DFT results

[HISS] an O vacancy near the interface of orthorhombic HfO2(100) on amorphous SiO2, 4.5 Å into the orthorhombic HfO2 from interface 2, at a site bonded to 3 Hf (remark: one site in one model; shallow levels aren't counted): lowest-formation-energy charge state at the VBM of orthorhombic HfO2 = 2 e, thermodynamically stable charge state at EF = E_CBM of orthorhombic HfO2 = -2 e